Calculated properties

Al₃PAs₂ in C222, No. 21 by PET-OMat-S (machine-learned potential) → K0 72 GPa